Calculated properties

r2SCAN meta-GGA gives Pb4O2F2IBr in Cmm2 an energy of formation of -1.68 eV/atom.
GGA-PBEsol gives ScTiSi in P4/nmm a density of states within about 0.2 eV of the Fermi level of 0.865 states/eV per atom, a shear modulus (Hill average) of 51.61 GPa, a Young's modulus (Hill average) of 133.7 GPa, an elastic constant C11 of 142.2 GPa, an elastic constant C12 of 107.1 GPa and an elastic constant C13 of 63.44 GPa.
PET-OMAD-S (machine-learned potential) predicts that Sr2Ca2Pb2P2BiSb in Cm has a lowest optical phonon at the zone centre (negative if imaginary) of 29.42 cm⁻¹.
r2SCAN meta-GGA gives SnPb2ZnSeTe3 in Pm a hole mass (harmonic mean over directions) of 0.207 m_e, a highest zone-centre vibration of the computed cell of 153.2 cm⁻¹ and an energy of mixing from Pb3ZnSeTe3 and Sn3ZnSeTe3 in the Amm2 structure of -1.088 meV/atom.